## Rb2InBiI6 (R-3)
GGA-PBEsol results
G_VRH: 4.06 GPa
VRH Young's modulus: 11.03 GPa
elastic stiffness constant C11: 20.13 GPa
elastic stiffness constant C12: 11.17 GPa
elastic stiffness constant C13: 10.85 GPa

## monoclinic Na2HgSiSSe3 (Cm)
PET-OMAD-S (machine-learned potential) results
G_VRH: 9.74 GPa
VRH Young's modulus: 26.22 GPa
Poisson's ratio νH in the Hill approximation: 0.345
longitudinal sound speed in the polycrystalline material: 3.003 km s⁻¹
shear sound speed (polycrystalline): 1.459 km s⁻¹
Debye temperature from elastic wave velocities: 167.7 K

## Cu2ZnBr4 (P-42m)
GFN1-xTB (tight binding) results
G_VRH: 9.01 GPa
VRH Young's modulus: 23.94 GPa
elastic stiffness constant C11: 29.53 GPa
elastic stiffness constant C12: 18.41 GPa
elastic stiffness constant C13: 20.04 GPa

## rhombohedral La2InFeO6 (R-3)
SevenNet-l3i5 (machine-learned potential) results
remark: not the ground state
G_VRH: 34.75 GPa
VRH Young's modulus: 94.57 GPa
elastic stiffness constant C11: 201.1 GPa
elastic stiffness constant C12: 107.5 GPa
elastic stiffness constant C13: 58.13 GPa
elastic stiffness constant C33: 179.9 GPa

## tetragonal WIr2Ni (I4/mmm)
SevenNet-0 (machine-learned potential) results
G_VRH: 74.80 GPa
VRH Young's modulus: 206.4 GPa
elastic stiffness constant C11: 348.5 GPa
elastic stiffness constant C12: 272.1 GPa
elastic stiffness constant C13: 257.6 GPa
elastic stiffness constant C33: 313.9 GPa

## tetragonal LaCo2SiGe (I4mm)
PET-OMat-S (machine-learned potential) results
G_VRH: 62.19 GPa
VRH Young's modulus: 156.4 GPa
elastic stiffness constant C11: 196.4 GPa
elastic stiffness constant C12: 64.33 GPa
elastic stiffness constant C13: 82.99 GPa
elastic stiffness constant C33: 126.6 GPa

## monoclinic InB3As2Sb2 (C2)
GGA-PBEsol results
G_VRH: 62.98 GPa
VRH Young's modulus: 153.9 GPa
highest Gamma-point phonon wavenumber of the calculated cell: 596.8 cm-1
Poisson's ratio νH in the Hill approximation: 0.222
empirical-model Hv: 9.510 GPa
longitudinal sound speed in the polycrystalline material: 5.433 km s⁻¹

## Cd4ZnTe5 (I-4m2)
PET-OMAD-S (machine-learned potential) results
G_VRH: 15.08 GPa
VRH Young's modulus: 40.33 GPa
elastic stiffness constant C11: 64.93 GPa
elastic stiffness constant C12: 22.40 GPa
elastic stiffness constant C13: 35.99 GPa
elastic stiffness constant C33: 53.81 GPa